Simulation summary

crystal; symmetry; case; functional; remark; result
a-InGaO (In:Ga = 1:5); -; "Ga atom (bonded to 5 O; 3.82 Å from the defect) at an O vacancy (charge 0; the missing O was bonded to 3 Ga; nearest metals Ga at 1.5 Å, Ga at 1.7 Å, Ga at 1.9 Å, Ga at 3.6 Å and Ga at 3.6 Å)"; DFT-r2SCAN; "such values missed their lab check; a learned potential made the glass"; "quadrupole coupling C_Q of ⁷¹Ga -19.0 MHz; field-gradient asymmetry η 0.27"
reaction of H2O2 with Ti(OH)F2–OTi(OH)3 (model compound for TiO2) in water that cleaves the Ti–O linkage but not the reagent's O–O bond; -; 3 additional explicit waters, etchant concentration 1 mol/L, via initial coordination of the entering group to the metal; ωB97M-V/SMD//B3LYP-D4; "this method missed its lab check; the metal has fewer neighbors than in many solids, so may react far more easily than its film; the metal may hold too few waters; ωB97M-V's barriers on metals are below measured ones; forms with a further bridge, which can be much lower, were left out"; "gas-phase electronic part of the Gibbs energy barrier at 25 °C 53.8 kJ/mol; continuum solvation part of the Gibbs energy barrier at 25 °C -12.9 kJ/mol; zero-point part of the Gibbs energy barrier at 25 °C -1.6 kJ/mol; thermal enthalpy part of the Gibbs energy barrier at 25 °C -0.2 kJ/mol; entropic (-TΔS) part of the Gibbs energy barrier at 25 °C -0.8 kJ/mol"
intact Hf-O bond near the interface of amorphous HfO2 on single-layer WSe2; -; 2.4 Å into the amorphous HfO2 from interface 1, total charge 0, reaction: Hf-O + HF → Hf-F + H-O; r2SCAN+rVV10; "one path at one site in one model; not checked against measurements"; "forward barrier 1.07 eV; reverse barrier 1.41 eV; reaction energy (final less initial state) -0.35 eV"
surface obtained by adsorbing 7.7 HBr per nm² on bare a-InGaZnO4; -; removal of one surface atom as H2O(g), surface area of 1.16 nm² per cell; RPBE//r2SCAN+rVV10; "not checked against measurements; a rebuilt layer, which a real surface needn't reach; an upper bound; one patch of a glass that a learned potential made"; removal energy (at the easiest site found, with any ligands taken from the surface) 0.27 eV
alpha-Ga2O3; R-3c; Co on Ga's site; DFT-HSE06; this charge state isn't settled; "distance from the Co atom to its nearest neighbour, O (charge -1) 2.00 Å; displacement of the Co atom from the lattice site (charge -1) 0.05 Å"
dissociation of CH3CCHCCH2* into CH2CCHCCH2* and H* on the Al-terminated RuAl(100) surface precovered with 7.4 Al atoms/nm²; -; in-plane cell area 1.07 nm²; rev-vdW-DF2; not checked against measurements; reaction energy (each species adsorbed separately) 0.10 eV
AlAs (F-43m) with Mg on 1.56% of the Al sites (3.4×10²⁰ cm⁻³); -; periodic array of neutral dopants, at the undoped r2SCAN lattice, no spin-orbit coupling; TASK on r2SCAN geometries; not checked against measurements; "band velocity relative to the undoped band's (corrected for the array's band folding, at the Fermi surface) 0.90; spectral weight kept by the unfolded band (at the Fermi surface) 83 %; share of the band on Mg (at the Fermi surface) 0.8 %; share of the band on the replaced atom before doping (at the Fermi surface) 0.2 %"
4H-carborundum; P63mc; Si–H complex (Si_C–H_i), k-type C site, M = 0 μB (q = +1), M = 1 μB (q = 0), metastable structure at q = 0; DD-r2SCAN; "one charge is never the lowest (negative U); such barriers missed their lab check, and real ones can be far lower"; "classical capture barrier from the configuration-coordinate curves (electron capture at charge +1) 0.28 eV; Marcus capture barrier (electron capture at charge +1) 0.09 eV; classical capture barrier from the configuration-coordinate curves (hole capture at charge 0) 0.92 eV; Marcus capture barrier (hole capture at charge 0) 1.04 eV"
cubic Y2O3; Ia-3; Al on Y's site next to Ge on Y's site, in its lowest form at each charge; DFT-r2SCAN; "its two charges lie on unlike sites or axes; not checked against measurements"; "transition level above valence band (+1/-1) 2.84 eV; pressure coefficient of the transition level's height above the valence band (+1/-1) 50 meV/GPa; pressure coefficient of the transition level's depth below the conduction band (+1/-1) -23 meV/GPa"
HfZrO4; Pc; N on O's site next to Y on Zr's site, polar orthorhombic phase, Hf and Zr in alternate (001) planes, charge +1, spin 1/2, on the O site with 2 Hf and 1 Zr at a mean 2.11 Å, about C1 symmetry, nucleus: Hf with 6 O at 2.07 to 2.29 Å and 1 N at 2.23 Å, 2.23 Å from the atom with the most spin; r2SCAN on HSE06 geometries; the isotropic part lacks core polarization; "isotropic ¹⁷⁷Hf hyperfine coupling a 4.54 MHz; axial ¹⁷⁷Hf hyperfine coupling b (A∥ = a + 2b) 4.04 MHz"
a-InGaO (In:Ga = 1:2); -; O atom (bonded to 3 Ga at 1.86 to 2.07 Å), pristine, quenched model 4; HSE06 on r2SCAN geometries; "such values missed their lab check; a learned potential made the glass; the sign means little, as η is near 1"; quadrupole coupling C_Q of ¹⁷O 5.65 MHz
Ni (nickel); Fm-3m; (111)[1-10] shear loading, all other σij = 0; RPBE; -; "true shear stress (at 1.4% shear strain) 0.96 GPa; true shear stress (at 3.5% shear strain) 2.36 GPa; true shear stress (at 7% shear strain) 4.30 GPa; true shear stress (at 10.5% shear strain) 5.53 GPa; true shear stress (at 12.2% shear strain) 5.82 GPa; true shear stress (at 14% shear strain) 5.84 GPa"
CH2CH2CO on the (100) surface of iridium; -; -; rev-vdW-DF2; -; "shortest bond from adsorbate C to surface Ir 1.98 Å; shortest bond from adsorbate O to surface Ir 2.15 Å; C-H bond length within the adsorbate 1.10 Å; longest C-C bond length within the adsorbate 1.55 Å; C-O bond length within the adsorbate 1.26 Å"
Mo_Al near the a-Al2O3/monolayer MoS2 interface; -; 2.3 Å from interface 1 in a-Al2O3, coordinated by 4 O; HSE06+D3(BJ); "one site in one model; one charge is only metastable; this method missed its lab check"; "transition level above valence band of monolayer MoS2 (+1/0) 2.50 eV; transition level below conduction band of monolayer MoS2 (+1/0) -0.38 eV; transition level above valence band of amorphous Al2O3 (+1/0) 3.14 eV; transition level below conduction band of amorphous Al2O3 (+1/0) 2.30 eV"
wurtzite AlN with Y on 33.3% of the cation sites; -; (0001) film at +3% biaxial strain, one quasi-random Al32Y16N48 cell, lowest unconstrained path found for polarization reversal in 48 formula units; r2SCAN+rVV10; not checked against measurements; switching barrier 30.5 meV per formula unit
SiHCl3* scission to SiCl3* + H* on Si-terminated RhSi (011) (MnP structure type, axis convention b < a < c) precovered by 7.6 Cl nm⁻²; -; in-plane cell area 1.58 nm²; RPBE//rev-vdW-DF2; "the layer rearranges into a higher form than its reference, and a lower one may exist; it binds differently on the clean surface"; energy of the transition state less that on the clean surface, both relative to the gas 2.41 eV